Simulation summary

Q: What does CCSD(T)//ωB97X-D3(BJ) give for the dissociative attachment process e + POBr → Br + PO⁻ in the gas phase (remark: not checked against measurements)?
A: The thermochemical threshold energy at 0 K is 1.95 eV.

Task: estimate the rev-vdW-DF2 result for the reaction Ru(cod)* → Ru* + cod* on Ru(0001) (cod: 1,5-cyclooctadiene) (remark: DFT didn't follow the whole path).
Answer: Ru-C distance in the transition state (breaking bond) 3.38 Å, magnitude of the transition state's imaginary frequency (rigid slab) 55 cm-1, net Bader charge on the adsorbate in the transition state -0.35 e and zero-point correction to the forward barrier -0.05 eV